{"formula": "V_O + NH complex near the a-SiO2/a-InGaZnO4 interface", "case": "6.4 Å from interface 1 on the amorphous InGaZnO4 side", "xc": "DFT-r2SCAN", "remark": "one site in one model; shallow levels aren't counted; the passivant doesn't stay bonded at the defect; includes a wider rearrangement of the stack", "stable charge state at the VBM of amorphous InGaZnO4 [e]": 4, "stable charge state at the CBM of amorphous InGaZnO4 [e]": 0.00}